Computed values

Task: estimate the PET-OMAD-S (machine-learned potential) result for TiNi2 in Fd-3m (-1.6% uniaxial strain along [001]).
Answer: strain energy per atom 1.814 meV/atom and uniaxial stress (tension positive) -2.954 GPa

Task: estimate the PET-OMat-S (machine-learned potential) result for Te in P3_121 (+1.5% shear strain between [0001] and [1-100]).
Answer: strain energy per atom 0.526 meV/atom and shear stress 0.334 GPa

Q: What does rVV10 give for 1T-PtS2 (+1.12% shear strain between [1-100] and [0001])?
A: The strain energy per atom is 0.202 meV/atom and the shear stress is 0.300 GPa.

Q: What does r2SCAN+D3(BJ) give for chalcopyrite AgInS2 in I-42d (+3% shear strain between [100] and [001])?
A: The strain energy per atom is 1.326 meV/atom and the shear stress is 0.590 GPa.

Q: What does r2SCAN+D3(BJ)-ATM give for beta-InSe in P63/mmc (+1% uniaxial strain along [1-100])?
A: The strain energy per atom is 0.555 meV/atom and the uniaxial stress (tension positive) is 0.595 GPa.

Q: What does SevenNet-l3i5 (machine-learned potential) give for BeZn3Te4 in P-43m (+1.5% biaxial strain in the (111) plane, other dimensions held)?
A: The strain energy per atom is 4.420 meV/atom and the average in-plane normal stress (+ tensile, − compressive) is 1.629 GPa.

Task: estimate the LDA result for LiScPtSn in F-43m (+2% biaxial strain in the (001) plane).
Answer: strain energy per atom 6.229 meV/atom and average in-plane normal stress (+ tensile, − compressive) 3.087 GPa

Q: What does mBEEF give for RbMgAgTe2 in I-4m2 (+1% uniaxial strain along [001], other dimensions held)?
A: The strain energy per atom is 0.303 meV/atom and the uniaxial stress (tension positive) is 0.333 GPa.

Q: What does PBEsol give for Cd2Zn3S2Se3 in Imm2 (-1.5% uniaxial strain along [010])?
A: The strain energy per atom is 1.105 meV/atom and the uniaxial stress (tension positive) is -1.022 GPa.

Task: estimate the PET-OMat-S+D3(BJ) (machine-learned potential) result for gamma′-GaSe in R-3m (-4.5% biaxial strain in the (0001) plane).
Answer: strain energy per atom 39.01 meV/atom and average in-plane normal stress (+ tensile, − compressive) -6.118 GPa

Task: estimate the PET-OMat-S (machine-learned potential) result for Cs2KNaOI2 in Immm (-2.4% biaxial strain in the (001) plane).
Answer: strain energy per atom 5.390 meV/atom and average in-plane normal stress (+ tensile, − compressive) -0.979 GPa

Q: What does optB88-vdW give for CN in Pnnm (+1% uniaxial strain along [010], other dimensions held)?
A: The strain energy per atom is 0.876 meV/atom and the uniaxial stress (tension positive) is 4.982 GPa.

Task: estimate the HSE06 result for HfCoGe2 in P4/nmm (+4.5% biaxial strain in the (110) plane).
Answer: strain energy per atom 56.41 meV/atom and average in-plane normal stress (+ tensile, − compressive) 11.81 GPa

Task: estimate the LDA result for MgCN2 in R-3m (-1% uniaxial strain along [11-20]).
Answer: strain energy per atom 0.014 meV/atom and uniaxial stress (tension positive) -1.194 GPa

Task: estimate the r2SCAN result for zinc-blende CdS (-1% uniaxial strain along [110]).
Answer: strain energy per atom 0.471 meV/atom and uniaxial stress (tension positive) -0.490 GPa

Task: estimate the r2SCAN+rVV10 result for InGa5BAs7 in R3m (+3% uniaxial strain along [0001]).
Answer: strain energy per atom 9.088 meV/atom and uniaxial stress (tension positive) 4.404 GPa

Task: estimate the PET-OMAD-S+D3(BJ) (machine-learned potential) result for Janus SnSSe in P3m1 (+2% uniaxial strain along [11-20]) (remark: doubtful: it relaxed to a cell whose proportions differ from the given one's by over 8%).
Answer: strain energy per atom 2.456 meV/atom and uniaxial stress (tension positive) 1.746 GPa

Q: What does PET-OMAD-S (machine-learned potential) give for AuInTe2 in P1 (-1.6% biaxial strain in the (001) plane)?
A: The strain energy per atom is 2.893 meV/atom and the average in-plane normal stress (+ tensile, − compressive) is -0.997 GPa.

Task: estimate the PBEsol result for L12 Pt3In in Pm-3m (+3.6% uniaxial strain along [001]) (remark: doubtful).
Answer: strain energy per atom 10.95 meV/atom

Task: estimate the PET-MAD-S 1.6 (machine-learned potential) result for Rb2KTlI4 in P2/m (-1.2% uniaxial strain along [100]).
Answer: strain energy per atom 0.221 meV/atom and uniaxial stress (tension positive) -0.123 GPa

Q: What does r2SCAN give for tetragonal SrHfO3 (+1.5% biaxial strain in the (100) plane)?
A: The strain energy per atom is 6.547 meV/atom and the average in-plane normal stress (+ tensile, − compressive) is 4.989 GPa.

Task: estimate the r2SCAN+rVV10 result for chalcopyrite CuInSe2 (+2.4% biaxial strain in the (110) plane).
Answer: strain energy per atom 9.039 meV/atom and average in-plane normal stress (+ tensile, − compressive) 2.480 GPa

Task: estimate the PBEsol result for Cd3Hg2SeTe4 in R3m (-2.4% biaxial strain in the (10-10) plane).
Answer: strain energy per atom 7.497 meV/atom and average in-plane normal stress (+ tensile, − compressive) -1.513 GPa

Q: What does PBEsol give for baddeleyite-type TiO2 in P2_1/c (+1.5% biaxial strain in the (001) plane)?
A: The strain energy per atom is 5.287 meV/atom and the average in-plane normal stress (+ tensile, − compressive) is 5.715 GPa.

Task: estimate the PBEsol result for SnGe5N8 in F-43m (+1.6% biaxial strain in the (001) plane, other dimensions held).
Answer: strain energy per atom 7.912 meV/atom and average in-plane normal stress (+ tensile, − compressive) 7.236 GPa

Q: What does r2SCAN give for SC16 GaAs (+3% uniaxial strain along [001], other dimensions held)?
A: The strain energy per atom is 7.585 meV/atom and the uniaxial stress (tension positive) is 3.788 GPa.

Task: estimate the PET-OMat-S (machine-learned potential) result for Hg2SeTe in R3m (+4.5% biaxial strain in the (11-20) plane, other dimensions held).
Answer: strain energy per atom 31.79 meV/atom and average in-plane normal stress (+ tensile, − compressive) 2.962 GPa

Task: estimate the PET-OMAD-S (machine-learned potential) result for Al5P4As in I-4m2 (-3.6% uniaxial strain along [100], other dimensions held).
Answer: strain energy per atom 12.73 meV/atom and uniaxial stress (tension positive) -5.492 GPa

Q: What does r2SCAN+D3(BJ) give for chalcopyrite CuBSe2 (+0.5% biaxial strain in the (001) plane)?
A: The strain energy per atom is 0.369 meV/atom and the average in-plane normal stress (+ tensile, − compressive) is 0.701 GPa.

Q: What does PBEsol+D3(BJ) give for In5P4Sb in Cm (+3% uniaxial strain along [100])?
A: The strain energy per atom is 6.907 meV/atom and the uniaxial stress (tension positive) is 2.767 GPa.

Q: What does LDA give for B2NP in Pmc2_1 (+2.4% biaxial strain in the (001) plane)?
A: The strain energy per atom is 18.48 meV/atom and the average in-plane normal stress (+ tensile, − compressive) is 14.12 GPa.

Task: estimate the r2SCAN+SOC result for Ni4Sn5Ge3 in P-43m (+0.8% uniaxial strain along [001]).
Answer: strain energy per atom 0.466 meV/atom and uniaxial stress (tension positive) 1.047 GPa